amorphous InGaZnO₄ (a-InGaZnO₄), O atom (of a hydroxyl; neighbours Ga at 1.96 Å (which has 5 O), Zn at 2.12 Å (4 O), In at 2.40 Å (5 O); H at 0.996 Å; 1.0 Å from the defect) at interstitial H (charge +1; as a hydroxyl; nearest metals Ga at 2.5 Å, Zn at 2.6 Å, Zn at 2.7 Å, In at 2.7 Å and Zn at 3.1 Å) by LAK with a full core hole on r2SCAN geometries (remark: such values missed their lab check; a learned potential made the glass) → shift of the onset of the O K-edge absorption (relative to the same atom without the defect) 2.25 eV, shift of the centroid of the O K-edge absorption (relative to the same atom without the defect) 0.77 eV